First-principles data

* gaseous c-C4F7, name: heptafluorocyclobutyl radical: G0W0@ωB97X-D3(BJ)//ωB97X-D3(BJ) (remark: not checked against measurements) binding energy of occupied level 7, counted from the highest, with levels of like energy grouped 16.8 eV, binding energy of occupied level 8, counted from the highest, with levels of like energy grouped 17.3 eV, binding energy of occupied level 9, counted from the highest, with levels of like energy grouped 17.9 eV, binding energy of occupied level 10, counted from the highest, with levels of like energy grouped 18.8 eV, binding energy of occupied level 11, counted from the highest, with levels of like energy grouped 19.7 eV, binding energy of occupied level 12, counted from the highest, with levels of like energy grouped 19.8 eV
* α-cristobalite SiO2 (101) with silanol number αOH = 4.9 nm⁻² (single silanols), adsorbed product of the step O-H* + Sn(tBu)(NMe2)3 → O-Sn(tBu)(NMe2)2* + HNMe2, surface coverage 0.61 nm⁻²: r2SCAN on r2SCAN+rVV10 geometries (remark: the product may have lower forms) change in the vacuum energy level from the adsorbate-free to the adsorbate-covered surface -1.09 eV
* GaN (0001) terminated by OH on 75% of the top Ga sites and H2O on the other 25%, reaction O-H* + ZnEt2 → O-ZnEt* + C2H6 (first ligand exchange), lateral cell area of 1.05 nm²: HSE06-D3(BJ)//r2SCAN+rVV10 (remark: r2SCAN+rVV10 missed its lab check on barriers; a higher saddle may lie on the way; other bonds change too; the polar slab has an unscreened field; the saddle covers only a later part of the step; the saddle covers only part of the step) Eb,rev referenced to the adsorbed products 0.25 eV
* AlH(CH3)2Cl* + Cu* ⟶ Al(CH3)2Cl* + CuH* on the mixed Al-Cu termination of the θ phase of CuAl2, (101) face: RPBE//rev-vdW-DF2 (remark: a bond is so stretched that an adsorbate may be little more than its pieces; the saddle has no imaginary mode on a rigid slab) ETS − EIS, with the reactants adsorbed separately as the initial state 0.38 eV